## [Ge(C4H4O6)(H2O)](aq), distorted trigonal pyramidal, singlet, ligand bound by 1 alcohol O and 1 carboxyl O, protonated at alcohol O and carboxyl O; ligand, in any protonation state: L-tartrate
B3LYP-D4/C-PCM with no outer waters results
highest harmonic frequency: 3788 1/cm

## methanol on clean Ru(10-10), intact molecule, surface coverage 1.09 nm^-2
r²SCAN+rVV10 results
length of the shortest adsorbate-to-surface O-Ru bond: 2.21 Å
largest-magnitude change in C-O bond length on adsorption (signed): 0.021 Å
largest-magnitude change in O-H bond length on adsorption (signed): 0.011 Å
largest-magnitude change in C-H bond length on adsorption (signed): 0.006 Å

## In-substituted polar orthorhombic HfO2 with In on 6.25% of cation sites and 1.56% of the O sites vacant to compensate it, uniform switching through the tetragonal structure, (111) film, ε_biax = +2%, one quasirandom Hf30In2O63 cell
DFT-r2SCAN results
remark: the same calculation in r2SCAN+rVV10 missed its lab check; the tetragonal structure is distorted; real films switch at far lower fields
intrinsic E_c from the steepest slope of the path (forward): 13.9 MV/cm
backward-switching intrinsic E_c, from the steepest gradient of the energy–polarization path: 14.1 MV/cm

## WSi2 (C11b) (211) twin boundary with Ru on W sites, area per solute atom of 0.85 nm²
DFT-PBEsol results
remark: not checked against measurements
change in ideal work of separation per segregant atom, Rice-Wang thermodynamic model, segregant at its most favourable site on either fracture surface (negative if embrittling): -1.14 eV

## silyl-transfer reaction GeH4 + SiHCl3 → GeH3SiCl3 + H2 in the gas phase
ωB97M-V//ωB97X-D3(BJ) results
Eckart tunneling correction factor for the highest transition state at 100 °C: 4.8
Eckart tunneling correction factor for the highest transition state at 200 °C: 2.3
Eckart tunneling correction factor for the highest transition state at 300 °C: 1.7
Eckart tunneling correction factor for the highest transition state at 400 °C: 1.5

## Sc2O3 in non-crystalline form, one Kr atom, lowest-energy solute site in one amorphous cell, centred 0.6 Å from the nearest atom of the solute-free host, minimum solute–host separation r(Kr–Sc) = 2.86 Å
r²SCAN+rVV10 results
remark: not checked against measurements; a learned potential made the glass; bonds of the glass change
E(host + dissolved gas) − E(host) − E(free gas): 1.22 eV
ZPE correction to E_sol: 0.02 eV

## Si, pair made of an oxygen interstitial and substitutional sulfur, lowest-energy configuration for each charge state
DD-r²SCAN results
(2+/1+) thermodynamic transition level above the valence band edge: 0.37 eV
∂(ε(+2/+1) − E_VBM)/∂P: 14 meV/GPa
linear pressure coefficient of E_CBM − ε(+2/+1): -31 meV/GPa

## amorphous InGaZnO4 (cooled at 3 K/ps), In atom (bonded to 4 O and 1 H; to 5 O without the defect; 1.94 Å from the defect) at interstitial H (charge -1; as H on metal; nearest metals Ga at 1.8 Å, In at 1.9 Å, Ga at 2.6 Å, In at 2.8 Å and Zn at 3.5 Å)
HSE06 on r²SCAN geometries results
remark: such values missed their lab check, which had only other elements; a learned potential made the glass; usually not the lowest form at this charge; includes a lasting rearrangement of the glass
quadrupole coupling constant C_Q of ¹¹⁵In: 232 MHz

## structurally amorphous Ir24Ta36N40, melt-quench model
r²SCAN on PBEsol geometries results
remark: its elements have begun to separate, so it may depend on the cell's size; a learned potential made the glass
approximate Ir contribution to the projected density of states at the Fermi level: 48 %
approximate Ta contribution to the projected density of states at the Fermi level: 44 %
approximate N contribution to the projected density of states at the Fermi level: 7 %

## Y- and H-doped o-Hf0.5Zr0.5O2 (Pca2₁), Y on 6.25% of cation sites and H on 3.12% of anion sites, fully relaxed at zero stress, one Hf15Zr15Y2O62H2 special quasirandom structure, uniform switching path that exchanges the polar and spacer layers
DFT-PBEsol results
remark: not checked against measurements
ΔE(reversed − initial), same dopant site occupancy: 23.3 meV per formula unit
P_s = ΔP/2 along the c axis: 51.4 μC/cm2

## ZnO (zinc oxide) (P63mc), Na_i at a pure-edge threading dislocation with b = 1/3⟨11-20⟩, Burgers vector 1/3⟨11-20⟩, line along [0001], glide plane (1-100), core structure: 8 ring, one defect per 10.4 Å of line
DFT-r2SCAN results
remark: this method missed its lab check in Si; the core shifts or is rebuilt, so it depends on the defects' spacing
binding energy to the dislocation (positive = attractive) at a Fermi level 0.18 eV above the VBM: 1.49 eV
binding energy to the dislocation (positive = attractive) at a Fermi level 1.19 eV above the VBM: 1.49 eV

## the gas-phase protolysis BH(CH3)2 + H2 → BH2CH3 + CH4
CCSD(T)//ωB97X-D3(BJ) results
remark: the same calculation in ωB97M-V missed its lab check on activation energies
Δ‡H at 298 K (singlet PES, referenced to separated reactants): 103.4 kJ mol⁻¹